Formula  System  Theory  Remark  Result
elementary step BH3* → BH2* + H* on O-covered Mo(110) with 10.7 preadsorbed O atoms per nm²  in-plane cell area 1.12 nm²  harmonic transition-state theory on rev-vdW-DF2  this method missed its lab check on clean surfaces' barriers; the layer has a lower arrangement that the search missed; the barrier may be far too high, as the path may not begin at the reactant's lowest pose; the layer rearranges into a higher form than its reference, and a lower one may exist; the barrier may be too low, as DFT didn't follow the whole path  log10 of the forward rate coefficient in s⁻¹ at 200 °C 5.5; log10 of the forward rate coefficient in s⁻¹ at 300 °C 6.8; log10 of the forward rate coefficient in s⁻¹ at 400 °C 7.7
the reaction CH3C(CH2)C(CH3)CH3* → dmbd* + H* on Ru(10-15)  dmbd: 2,3-dimethylbutadiene  harmonic transition-state theory on RPBE//rev-vdW-DF2  -  log10 of the forward rate coefficient in s⁻¹ at 200 °C 12.9; log10 of the forward rate coefficient in s⁻¹ at 300 °C 12.9; log10 of the forward rate coefficient in s⁻¹ at 400 °C 13.0; log10(k_rev/s⁻¹) at 300 °C, per site at unit coverages 7.0